| compound | space group | system | theory | remark | result |
|---|---|---|---|---|---|
| Nb4WSe10 | No. 160 | - | SG4 | doubtful: it includes the strain energy of another functional's geometry | ΔHf -0.8 eV atom⁻¹ |
| C3H9ClGe | No. 11 | 4 GPa | GLLB-SC | - | me* 1.45 m_e |
| Cr4ZrSe8 | No. 164 | - | SevenNet-l3i5 (machine-learned potential) | - | ΔHf -0.7 eV atom⁻¹ |
| chalcopyrite copper gallium telluride | - | +1.5% [100] uniaxial strain | TASK | - | me* 0.11 m_e |
| Ti3Si | Fm-3m | - | HISS | - | cell volume per atom 15 Å³/atom |
| LuVNO | No. 123 | (001)-plane biaxial strain: +4.5%, cell clamped out of plane | HSE06 | - | computed E_gap 2.2 eV |
| Mg4Pt2PdAg | No. 166 | - | HSE06 | - | density of states N(E) averaged over approximately EF ± 0.2 eV 0.274 states/eV per atom |
| SrSbS4 | No. 2 | (001) plane strained biaxially by +1.5% | r²SCAN | - | hole effective mass (harmonic mean over directions) 1.351 m_e; elastic strain energy 1.142 meV per atom; mean in-plane stress (negative in compression) 0.482 GPa |
| ordered CdS0.25Se0.25Te0.5 | No. 25 | - | PBEsol | - | a 4.409 Å; b 8.830 Å; lattice constant c 6.200 Å; crystallographic density Dx 5.613 g/cm3; mean NN distance 2.640 Å |
| HgPb4SSe4 | R3m | - | HSE06 | - | computed lowest direct band-gap energy E_dir 1.374 eV |
| PdGeS3 | C2/m | - | LDA | - | photon energy at which the absorption coefficient reaches 10 μm⁻¹ 1.844 eV; R(589 nm) 35.61 %; index of refraction at 589 nm 3.743; optical constant k at λ = 589 nm 0.869; index of refraction at 193 nm 2.054; optical constant k at λ = 193 nm 1.763 |
| MgPbSnTe3 | No. 156 | - | BEEF-vdW | doubtful: the gap is so narrow that the bands may be inverted | me* 0.23 m_e |